{"formula": "Mn3FePt2", "sg": "P4/mmm", "xc": "DFT-LDA", "density of states within about 0.2 eV of the Fermi energy [states/eV per atom]": 1.001, "spin polarization P close to the Fermi level [%]": 43.83, "maximum spin magnetic moment on a single atom [Bohr magnetons]": 3.396, "magnetocrystalline anisotropy K per atom (K > 0 for an easy axis) [meV/atom]": 0.285, "uniaxial magnetocrystalline anisotropy constant K_u (positive for easy axis) [MJ/m³]": 3.513, "μ_orb of the most magnetic element [Bohr magnetons]": 0.052}
{"formula": "WV2CrN4", "sg": "Cmmm", "xc": "N12", "density of states within about 0.2 eV of the Fermi energy [states/eV per atom]": 0.747, "spin polarization P close to the Fermi level [%]": -8.31, "maximum spin magnetic moment on a single atom [Bohr magnetons]": 2.013}
{"formula": "YSc2GaC", "sg": "P4/mmm, no. 123", "case": "fixed YSc2AlC cell", "xc": "DFT (r2SCAN)", "density of states within about 0.2 eV of the Fermi energy [states/eV per atom]": 0.152, "isotropic shear modulus μ (Hill approximation) [GPa]": 79.18, "Hill-averaged Young's modulus [GPa]": 183.7, "elastic modulus C11 [GPa]": 204.6, "elastic modulus C12 [GPa]": 42.81, "elastic modulus C13 [GPa]": 26.14}
{"formula": "CuGe", "sg": "Immm, no. 71", "xc": "DFT-LDA", "density of states within about 0.2 eV of the Fermi energy [states/eV per atom]": 0.322, "average electron speed at the Fermi level [10⁵ m/s]": 8.173}
{"formula": "Hf2FeN", "sg": "P63/mmc", "xc": "DFT (r2SCAN)", "density of states within about 0.2 eV of the Fermi energy [states/eV per atom]": 0.371, "spin polarization P close to the Fermi level [%]": 25.05, "maximum spin magnetic moment on a single atom [Bohr magnetons]": 2.067}
{"formula": "TiAl3-type Pd3In", "sg": "I4/mmm, no. 139", "xc": "LDA+SOC", "density of states within about 0.2 eV of the Fermi energy [states/eV per atom]": 0.459, "average electron speed at the Fermi level [10⁵ m/s]": 5.666}
{"formula": "Ti2Nb3Ru5", "sg": "P4/mmm, no. 123", "case": "+4.5% [001]/[110] shear strain", "xc": "DFT (r2SCAN)", "density of states within about 0.2 eV of the Fermi energy [states/eV per atom]": 0.866, "strain energy [meV/atom]": 7.613, "shearing stress [GPa]": 3.651}
{"formula": "LaIrSbO6", "sg": "P312, no. 149", "case": "-4.5% (0001) biaxial strain, out-of-plane dimension fixed", "xc": "vdW-DF2", "density of states within about 0.2 eV of the Fermi energy [states/eV per atom]": 0.567, "spin polarization P close to the Fermi level [%]": -82.69, "maximum spin magnetic moment on a single atom [Bohr magnetons]": 0.584}